aqueous cleavage of the Si-H bond of Si-H at a corner of a ten-atom cage cut from silicon and capped with H, as on a (111) face (a cluster model of silicon) by HF2⁻ with NH4⁺, 3 extra explicit H2O, [preassociated etchant] = 1 M, direct route, no adduct
functional: B3LYP-D4/C-PCM
remark: this method missed its lab check
Gibbs free energy increase at 25 °C between the two points that define the ωB97M-V barrier: 146.5 kJ/mol

B–O hydrolysis assisted by H3PO4(aq) in borosilicate glass modeled as the B(OH)F–OSi(OH)3 cluster, explicit solvation by 3 further H2O, 1 mol dm⁻³ etchant, by an associative mechanism
functional: B3LYP-D4/C-PCM
remark: this method missed its lab check; rough, as its top isn't a saddle
Gibbs free energy increase at 25 °C between the two points that define the ωB97M-V barrier: 49.9 kJ/mol

the aqueous cleavage of the Si-Cl bond of Si(SiH3)3-Cl (a cluster model of silicon after a halogen's etch) by OH⁻, 6 further explicit waters, etchant at 1 mol/L, direct path with no adduct
functional: B3LYP-D4/C-PCM
remark: this method missed its lab check; rough, as its top isn't a saddle
Gibbs free energy increase at 25 °C between the two points that define the ωB97M-V barrier: 33.8 kJ/mol

H3PO4-aided hydrolysis (aq) of Si-O in SiF2-O, ring SiF2O(SiH2O), strained SiO2 cluster model, explicit solvation by 3 further H2O, 1 mol dm⁻³ etchant, by an associative mechanism
functional: B3LYP-D4/C-PCM
remark: this method missed its lab check; rough, as its top isn't a saddle
Gibbs free energy increase at 25 °C between the two points that define the ωB97M-V barrier: 21.6 kJ/mol

the aqueous cleavage of the Si-H bond of SiH(NH2)2-H (a cluster model of hydrogen-rich nitride or polysilazane) by water, 3 further explicit waters, in pure water, associative path
functional: B3LYP-D4/C-PCM
remark: this method missed its lab check; another path, with a much lower barrier, may be taken instead
Gibbs free energy increase at 25 °C between the two points that define the ωB97M-V barrier: 67.8 kJ/mol

aqueous-phase reaction of NH2O⁻ with the hydrogen-terminated Si10 cage that cleaves the SiH(OH)-Si bond at an edge site representing the (100) surface, explicit solvation by 3 further H2O, 1 mol dm⁻³ etchant, by an associative mechanism
functional: B3LYP-D4/C-PCM
remark: this method missed its lab check
Gibbs free energy increase at 25 °C between the two points that define the ωB97M-V barrier: 48.1 kJ/mol

aqueous-phase scission of the silicon–nitrogen bond in SiF3-NHSi(CH3)3 (a molecular model for SiCN) by the HF2⁻ ion, explicit solvation by 3 further H2O, 1 mol dm⁻³ etchant, by an associative mechanism
functional: B3LYP-D4/C-PCM
remark: this method missed its lab check; ωB97M-V's Si-N barriers are far below those from measured etch rates
Gibbs free energy increase at 25 °C between the two points that define the ωB97M-V barrier: 38.7 kJ/mol